At the r2SCAN+rVV10 level, C$_{16}$H$_{8}$O$_{3}$ [P$\bar{1}$] shows a mean electron effective mass of 4.10 m_e.